Computed values

Crystal	System	Theory	Remark	Quadrupole coupling C_Q of ¹⁷O [MHz]	Field-gradient asymmetry η
amorphous oxide of In and Zn in the atomic ratio 1:2	O atom (bonded to 2 In and 1 Zn; 3.36 Å from the defect) at interstitial H (charge +1; as a hydroxyl; nearest metals Zn at 2.3 Å, Zn at 2.5 Å, In at 2.7 Å, In at 2.7 Å and In at 2.7 Å)	DFT (r2SCAN)	such values missed their lab check; a learned potential made the glass	2.82	0.31
In-Ga-Zn oxide (amorphous, 1:3:2 metal atomic ratio)	O atom (neighbours Ga at 1.78 Å (which has 4 O), Ga at 1.83 Å (4 O), Zn at 2.05 Å (4 O); 2.4 Å from the defect) at interstitial H (charge -1; as H on metal; nearest metals Zn at 1.7 Å, Zn at 1.7 Å, Ga at 2.6 Å, Ga at 3.0 Å and Zn at 3.6 Å)	LAK on r2SCAN geometries	such values missed their lab check; a learned potential made the glass; usually not the lowest form at this charge	4.37	0.86